Calculated properties

SrLiSb (space group P4/nmm, No. 129); HSE; elastic modulus C44 27.61 GPa; Poisson's ratio from the Hill-averaged bulk and shear moduli 0.209; polycrystalline longitudinal sound velocity 4.016 km/s; polycrystalline transverse sound velocity 2.437 km/s; θD from the mean sound velocity 264.9 K
Si3Ge2Sn (space group I-4m2); PET-OMAD-S (machine-learned potential); elastic modulus C44 39.19 GPa; Poisson's ratio from the Hill-averaged bulk and shear moduli 0.292; empirically estimated Vickers hardness 5.039 GPa